Calculated properties

orthorhombic ruthenium diboride, neutral B vacancy, 24-atom host supercell by DFT (PBEsol) -> near-Fermi-level density of states (DOS, window half-width ≈ 0.4 eV) 0.208 states/eV per atom
D022 niobium trialuminide (I4/mmm), Zn-on-Al substitution (site 2 of 2), 1-in-27 replacement by r2SCAN meta-GGA (remark: doubtful) -> near-Fermi-level density of states (DOS, window half-width ≈ 0.4 eV) 0.176 states/eV per atom
rubidium cadmium arsenide (RbCd$_4$As$_3$) (R$\bar{3}$m), Si-on-As substitution (8-fold site), 1-in-12 replacement by r2SCAN meta-GGA (remark: doubtful) -> near-Fermi-level density of states (DOS, window half-width ≈ 0.4 eV) 0.137 states/eV per atom
platinum palladium silicide (PtPdSi) (P31m), neutral Pd vacancy, 27-atom host supercell by DFT-LDA -> near-Fermi-level density of states (DOS, window half-width ≈ 0.4 eV) 0.220 states/eV per atom
Nb2WMoS8 (Pmm2) by optB88-vdW -> near-Fermi-level density of states (DOS, window half-width ≈ 0.4 eV) 0.387 states/eV per atom
Al8Cu2PtRu (C222), point defect V_Al^{×} (next to 11 Al, 2 Cu, 1 Pt and 1 Ru), 36-atom cell by DFT (PBEsol) -> near-Fermi-level density of states (DOS, window half-width ≈ 0.4 eV) 0.408 states/eV per atom
hafnium titanium nitride (HfTi$_2$N$_3$) (P2/m), C-on-N substitution (site 2 of 4), 16.7% C-doped by r2SCAN meta-GGA -> near-Fermi-level density of states (DOS, window half-width ≈ 0.4 eV) 0.379 states/eV per atom
tin platinum selenide (SnPtSe$_4$) (P$\bar{3}$m1), Cl-on-Se substitution (next to 3 Pt), 1-in-16 replacement by PBE+D3(BJ) (remark: doubtful) -> near-Fermi-level density of states (DOS, window half-width ≈ 0.4 eV) 0.246 states/eV per atom
intermetallic MnGa$_4$ (Im$\bar{3}$m), neutral Ga antisite on the Mn site, 30-atom host supercell by DFT (PBE) -> near-Fermi-level density of states (DOS, window half-width ≈ 0.4 eV) 0.400 states/eV per atom, spin polarization near E$_F$ 7.68 %, total spin moment m$_s$ of the cell 2.017 μ_B, highest spin magnetic moment among all atomic sites 1.079 μ_B
hafnium tungsten oxide (HfWO$_4$) (Cmmm), vanadium-on-W substitution, 1-in-4 replacement by DFT (PBE) -> near-Fermi-level density of states (DOS, window half-width ≈ 0.4 eV) 0.659 states/eV per atom
intermetallic Nb$_2$WTaMo (Amm2) by PW91 -> near-Fermi-level density of states (DOS, window half-width ≈ 0.4 eV) 0.769 states/eV per atom
LaAlRu (Imma), neutral Ru vacancy, under +2.25% of biaxial strain in the (001) plane (on the ordered crystal's own axes), 24-atom cell by DFT (PBE) -> near-Fermi-level density of states (DOS, window half-width ≈ 0.4 eV) 0.692 states/eV per atom
Hf$_2$CrCN$_2$ (I4mm) by DFT (PBE) -> near-Fermi-level density of states (DOS, window half-width ≈ 0.4 eV) 0.259 states/eV per atom, spin polarization near E$_F$ 4.93 %, highest spin magnetic moment among all atomic sites 2.267 μ_B
intermetallic Ti$_2$Ga (P6$_3$/mmc), neutral Ti vacancy (14-fold site), 36-atom host supercell by DFT-LDA -> near-Fermi-level density of states (DOS, window half-width ≈ 0.4 eV) 1.036 states/eV per atom
C15 YNi$_2$, Ag-on-Ni substitution, 1-in-16 replacement by DFT-LDA -> near-Fermi-level density of states (DOS, window half-width ≈ 0.4 eV) 0.696 states/eV per atom
P (elemental phosphorus) (Cmce) by PBE+D3(BJ) -> near-Fermi-level density of states (DOS, window half-width ≈ 0.4 eV) 0.082 states/eV per atom